Computed values

crystal  symmetry  system  theory  density of states within about 0.2 eV of the Fermi energy [states/eV per atom]
Rh  -  slab cut parallel to the (001) plane, about 12 Å thick, with Pt for the outermost Rh  PBE+SOC  1.591
trigonal IrPd2NiSi2  No. 156  -  r²SCAN  0.359
orthorhombic OsPtO4 (0 1 0)  No. 65  12.9 Å film  AM05  0.752
cubic NiCuAl (1 1 0)  No. 216  5.9 Å film  PBE  0.364